First-principles data

[HSE06 hybrid DFT] perovskite SrHfS₃: calculated direct gap Eg^dir = 2.32 eV
[r2SCAN meta-GGA] AlPa₂TaN₆ (P2₁/c): magnetic moment per atom = 0.0 μ_B/atom
[r²SCAN+rVV10] Ga2SiSe4 (I222): mean specific surface energy of the Wulff polyhedron = 0.28 J m-2, Wulff area fraction of the main facet family = 40 %, ECS flatness = 1.04, elongation of the equilibrium morphology = 3.26, sphericity of the equilibrium crystal shape = 0.81, formation energy of a 5-nanometer particle = -0.418 eV atom⁻¹
[HSE06 hybrid DFT] YIn(BO₃)₂ (R3̄): calculated band gap = 5.8 eV